crystal & symmetry & method & remark & mixing enthalpy with respect to Cmmm FeNi$_{5}$ and Cmmm PtNi$_{5}$ [meV per atom] \\
\hline
FePtNi$_{10}$ & No. 12 & optB86b-vdW & doubtful: it includes the strain energy of another functional's geometry & 7.793 \\